First-principles data

When ScY(112̄0) surface [P6̄m2] (t_film = 13.8 Å) is calculated with DFT-PBE (remark: doubtful: it includes the strain energy of another functional's geometry), the surface energy per unit area is 1.18 J m-2.
We ran MACE-MPA-0 (machine-learned potential) on rutile-type OsO₂(001) surface (t_film = 6.4 Å) and found that its surface energy per unit area is 1.89 J m-2.
We ran DFT-PBE on the (0001) surface of beta-Ge3N4 [P63/m] (7.7 Å film) (remark: doubtful: it includes the strain energy of another functional's geometry) and found that its surface energy per unit area is 1.97 J m-2.
We ran PET-OMat-S (machine-learned potential) on K₃CsCl₄(112̄0) surface [R3̄m] (t_film = 9.2 Å) and found that its surface energy per unit area is 0.21 J m-2.